Al₂AsSbO₈ (Cmmm, no. 65) | DFT-r2SCAN (remark: without LO-TO splitting) | highest zone-center phonon frequency 857 cm-1